Computed values

Crystal; Space group; System; Functional; Electronic density of states near the Fermi level (within about 0.2 eV) [states/eV per atom]
Ga5N4As; Imm2; in the Al5N4As lattice; DFT (PBEsol); 0.073